{"compound": "LaCo2AsN", "space_group": "Cmcm", "system": "(100) surface, 7.5 Å film", "method": "HSEsol", "net moment [μB per atom]": 0.80}
{"compound": "Cd₃SeTe₂(010)", "space_group": "Cc, monoclinic", "system": "t_film = 20.2 Å", "method": "GGA-PBEsol", "surface energy [J/m²]": 0.30}
{"compound": "Co₂Al₃Si", "space_group": "Fd-3m, cubic", "system": "iron-for-cobalt substitution, 1 out of 8", "method": "LDA", "remark": "doubtful: it includes the strain energy of another functional's geometry", "substitution energy [eV]": 0.07}
{"compound": "SrO₃(100)", "space_group": "Aea2, orthorhombic", "system": "t_film = 11.7 Å", "method": "sX-LDA", "calculated band gap [eV]": 4.47}
{"compound": "Ba2LaSbO6", "space_group": "C2/m", "system": "N substituting for O (4-fold site), 1 in 24", "method": "r2SCAN+D3(BJ)", "net spin moment of the cell [μB]": 1, "largest spin moment on one atom [μB]": 0.701}
{"compound": "Sr2Pb2S2TeSe", "space_group": "Pm", "method": "HSE", "energy of mixing from SrPbSSe and SrPbSTe in the R3m structure [meV/atom]": 11.98}
{"compound": "Sc2Zr3C4", "space_group": "C2/m", "method": "r²SCAN", "energy of formation [eV per atom]": -0.91}
{"compound": "W₂S₃Te", "system": "niobium-for-tungsten substitution (next to 5 S and 1 Te) in a sheet, 1 out of 12", "method": "PET-OMat-S (machine-learned potential)", "substitution energy [eV]": -1.11}
{"compound": "Pb4STeSe2", "space_group": "P21/m", "method": "PET-OMAD-S (machine-learned potential)", "volume [Å³ per atom]": 28.9}
{"compound": "TaFe(110)", "space_group": "Pm-3m, cubic", "system": "t_film = 10.7 Å", "method": "SCAN+rVV10", "net moment [μB per atom]": 0.40}
{"compound": "Cd4SnSe5", "space_group": "C2/m", "method": "r²SCAN", "lattice constant a [Å]": 7.049, "lattice constant b [Å]": 4.067, "lattice constant c [Å]": 16.75}
{"compound": "CaMoO₄(110)", "space_group": "I4₁/amd, tetragonal", "system": "t_film = 7.8 Å", "method": "GGA-PBEsol", "ionization potential [eV]": 7.66}
{"compound": "YAuO(100)", "space_group": "P4/nmm, tetragonal", "system": "t_film = 5.7 Å", "method": "r²SCAN", "calculated smallest direct gap [eV]": 0.875}
{"compound": "W₂Mo₃S₆Se₄", "space_group": "Cm, monoclinic", "system": "atomically thin sheet, 2-layer-thick film", "method": "MACE-MPA-0+D3(BJ) (machine-learned potential)", "cleavage energy [J/m²]": 0.53}
{"compound": "TiPd₂", "space_group": "I4/mmm, tetragonal", "method": "r²SCAN", "density of states within about 0.4 eV of the Fermi level [states/eV per atom]": 0.590}
{"compound": "La2CrGa6", "space_group": "Fm-3m", "system": "(110) surface, 9.4 Å film", "method": "r²SCAN", "remark": "not the ground state", "surface energy [J/m²]": 1.12}